According to r2SCAN+rVV10, CaHgO2 [R-3m] has a net moment of 0.00 μB per atom. According to r2SCAN, SiO2 [Cmc21] has a net moment of 0.00 μB per atom. At the r2SCAN level, BaMg2Bi2 [P-3m1] shows a net moment of 0.00 μB per atom. At the r2SCAN level, BaNaO6SbZr [R3] shows a net moment of 0.00 μB per atom. According to r2SCAN0, MgNbO6Ta [Cm] has a net moment of 0.00 μB per atom. At the PBEsol level, Cu4V3 [Fmmm] shows a net moment of 0.00 μB per atom. At the HSE06+D3 level, GeHP [R3m] shows a net moment of 0.00 μB per atom. According to r2SCAN, Al28C20Si [R3] has a net moment of 0.00 μB per atom. According to r2SCAN+rVV10, B2CsIr2 [Pmna] has a net moment of 0.00 μB per atom. At the r2SCANh level, Cu11MnO16P3Si [P1] shows a net moment of 0.00 μB per atom. At the r2SCAN+rVV10 level, BaK2 [P63/mmc] (remark: the magnetic order is undecided) shows a net moment of 0.09 μB per atom. At the r2SCAN+U level, Fe2Ga2La2O13Sr4 [Cmmm] shows a net moment of 0.00 μB per atom. At the r2SCAN level, Al3CoTi2 [P63/mmc] shows a net moment of 0.46 μB per atom. According to r2SCAN+rVV10, LiSn2O3(OH)3 [P1] has a net moment of 0.00 μB per atom. According to r2SCAN, Fe4RhPt4B [P1] has a net moment of 1.37 μB per atom. According to r2SCAN+rVV10, Pt8Te [P-3m1] has a net moment of 0.00 μB per atom. According to r2SCAN, C5Hf3Ta2 [R-3m] has a net moment of 0.00 μB per atom. At the r2SCAN+rVV10 level, CsN5Zr4 [P-6m2] shows a net moment of 0.00 μB per atom. At the r2SCANh level, As7Cu23PoS32Zn [Cm] shows a net moment of 0.00 μB per atom. According to r2SCAN, B6CdO10 [P213] has a net moment of 0.00 μB per atom. At the r2SCAN level, As3Ga6Ge2P9SiZn3 [Cm] shows a net moment of 0.00 μB per atom. At the r2SCAN+U+rVV10 level, H4MnO8P2 [C2/c] shows a net moment of 0.00 μB per atom. At the r2SCAN+rVV10 level, PS2SeTl [Immm] shows a net moment of 0.00 μB per atom. According to r2SCAN+rVV10, F2HfN8Y8 [C2/m] has a net moment of 0.00 μB per atom. At the r2SCAN level, Al3GaN4 [Pmn21] shows a net moment of 0.00 μB per atom. According to r2SCAN+rVV10, Ac6Sb5F3 [P2/c] has a net moment of 0.00 μB per atom. At the r2SCAN level, CsSc9Se12 [P31m] shows a net moment of 0.00 μB per atom. According to r2SCAN, InSnNb2S4 [P3m1] has a net moment of 0.00 μB per atom. According to PBEsol, Na3Li12ScV15O45(BO3) [P1] has a net moment of 0.00 μB per atom. According to r2SCAN+rVV10, P3N3F6 [Pnma] has a net moment of 0.00 μB per atom. According to r2SCAN, BaCs2O4Si [C2/m] has a net moment of 0.00 μB per atom. At the r2SCAN level, AgHgMgS4Tl [I-4] shows a net moment of 0.00 μB per atom.